According to DFT-PBE, Mg4Ge2SnSiN8 (P1) has a formation energy referenced to the Pc phases of Mg2GeSiN4 and Mg2GeSnN4 of 18.80 meV atom⁻¹.